Formula & Case & Functional & Remark & Result \\
\hline
W_6 cluster on monolayer WS2 & best structure from the search, no reaction with the substrate & rev-vdW-DF2 & the same calculation in r2SCAN+rVV10 missed its lab check; rests on an intact structure that is metastable against reacting with the surface & detachment energy of one atom to an isolated adatom 5.72 eV; fragmentation energy into adsorbed clusters of 3 and 3 atoms 7.27 eV \\
dissociation of adsorbed C2H4 into CH2CH* and H* on Si-terminated t-MoSi2(112) (tetragonal) & - & harmonic transition-state theory on r2SCAN+rVV10//rev-vdW-DF2 & the same calculation in rev-vdW-DF2 missed its lab check on barriers; the surface itself rearranges & 200 °C forward rate constant, log10(k/s⁻¹) 0.8; 300 °C forward rate constant, log10(k/s⁻¹) 2.9; 400 °C forward rate constant, log10(k/s⁻¹) 4.4; 300 °C reverse rate constant per site at unit coverages, log10(k/s⁻¹) 2.6; log10 of the reactive sticking probability at 300 °C -1.4 \\